optB88-vdW predicts that Te substituting for S in CdI2-type SiS2 in P-3m1 (1 in 48) (remark: doubtful: it includes the strain energy of another functional's geometry) has a substitution energy of 1.7 eV.
PBEsol gives Y2PdGe2 in No. 127 a lowest optical phonon frequency at Γ (imaginary shown as negative) of 65.84 cm⁻¹.
MEAM (force field) predicts that Co4Pd in P-3m1 has a lowest optical phonon frequency at Γ (imaginary shown as negative) of 47.77 cm⁻¹.
PET-OMat-S (machine-learned potential) predicts that the (0001) surface of Ca2Pd6Si in R-3m (10.1 Å film) (remark: doubtful) has a surface energy σ of 1.0 J m-2.
LDA predicts that the neutral point defect V_Sr in SrAg2SeTe in No. 156 (30-site supercell) (remark: doubtful) has a net spin magnetisation per cell of 0.001 Bohr magnetons.
PBEsol predicts that Nb3Hg2 in I4/mmm has a θ_D from the mean sound velocity of 249.9 K.
r2SCAN predicts that Zr4NbN4 in No. 87 has a heat of formation of -1.7 eV atom⁻¹.
PBEsol predicts that the (010) facet of Mg2CdS3 in No. 43 (6.0 Å thick) has an electron affinity of 3.5 eV.